Calculated properties

orthorhombic IrMn2O4 [No. 65] / BLYP / electronic density of states near the Fermi level (within about 0.4 eV): 0.322 states/eV per atom / spin polarization P close to the Fermi level: 61.45 % / maximum local spin moment: 4.034 μB
tetragonal CuFe2Ru9 [No. 123] / mTASK (remark: doubtful) / electronic density of states near the Fermi level (within about 0.4 eV): 0.887 states/eV per atom / spin polarization P close to the Fermi level: -8.55 % / maximum local spin moment: 2.950 μB
hexagonal C2GaW3 [No. 194], -1.6% (0001) biaxial strain / DFT-PBEsol / electronic density of states near the Fermi level (within about 0.4 eV): 0.617 states/eV per atom / strain energy Es: 9.187 meV atom⁻¹ / average in-plane normal stress (+ tensile, − compressive): -6.983 GPa
orthorhombic B6Mn5 [No. 65], nonmagnetic calculation / DFT-HSE06 / electronic density of states near the Fermi level (within about 0.4 eV): 0.395 states/eV per atom / ΔE vs. FM start: 1226 meV per Mn atom
tetragonal CuO4Sn3 [No. 99], +2% (001) biaxial strain / rev-vdW-DF2 / electronic density of states near the Fermi level (within about 0.4 eV): 0.278 states/eV per atom / strain energy Es: 6.834 meV atom⁻¹ / average in-plane normal stress (+ tensile, − compressive): 3.338 GPa
monoclinic As2La8SSeTe4 [No. 12] / r2SCAN+SOC / electronic density of states near the Fermi level (within about 0.4 eV): 0.474 states/eV per atom
tetragonal CoGeMo2Ni3Si5 [No. 99] / DFT-r2SCAN / electronic density of states near the Fermi level (within about 0.4 eV): 0.457 states/eV per atom / spin polarization P close to the Fermi level: -1.25 % / maximum local spin moment: 1.403 μB
orthorhombic CaCdCu4O6 [No. 25] / PBEsol+U / electronic density of states near the Fermi level (within about 0.4 eV): 0.286 states/eV per atom
trigonal C7Ge8Si [No. 156], +1.6% equibiaxial strain in (0001), other strain components zero / r2SCAN+rVV10 / electronic density of states near the Fermi level (within about 0.4 eV): 0.224 states/eV per atom / strain energy Es: 5.489 meV atom⁻¹ / average in-plane normal stress (+ tensile, − compressive): 4.204 GPa
rhombohedral Ca2Ni9Sr [No. 166] / OFR2 (remark: doubtful: the average over energy may be far from the value at the Fermi level itself, and can even change the other way) / electronic density of states near the Fermi level (within about 0.4 eV): 1.030 states/eV per atom
monoclinic Hf2STe3 [No. 12], +2% (100) biaxial strain / rev-vdW-DF2 / electronic density of states near the Fermi level (within about 0.4 eV): 0.236 states/eV per atom / strain energy Es: 5.997 meV atom⁻¹ / average in-plane normal stress (+ tensile, − compressive): 1.656 GPa
orthorhombic HfRuSc [No. 47] / DFT-PBEsol / electronic density of states near the Fermi level (within about 0.4 eV): 0.799 states/eV per atom
orthorhombic Co2CrMnZr2 [No. 63], +3% (100) biaxial strain / DFT-HSE06 (remark: doubtful: it relaxed to a cell whose proportions differ from the given one's by over 8%) / electronic density of states near the Fermi level (within about 0.4 eV): 0.570 states/eV per atom / spin polarization P close to the Fermi level: -13.29 % / maximum local spin moment: 4.022 μB / strain energy Es: 11.76 meV atom⁻¹ / average in-plane normal stress (+ tensile, − compressive): 4.209 GPa
Mg6Ir4ZnCdSi4 [Cm] / DFT-r2SCAN / electronic density of states near the Fermi level (within about 0.4 eV): 0.215 states/eV per atom
tetragonal Ir4Mg2Si4Sr [No. 121], -2% [100] uniaxial strain / DFT-r2SCAN / electronic density of states near the Fermi level (within about 0.4 eV): 0.368 states/eV per atom / strain energy Es: 4.172 meV atom⁻¹ / tension-positive uniaxial stress: -3.740 GPa
Ti2Ir2CoCuAl2 [P-4m2], spins up-up-down / DFT-r2SCAN / electronic density of states near the Fermi level (within about 0.4 eV): 0.488 states/eV per atom / spin polarization P close to the Fermi level: 9.85 % / maximum local spin moment: 1.478 μB / relative energy vs. the run started with all spins parallel: 33.30 meV per Co atom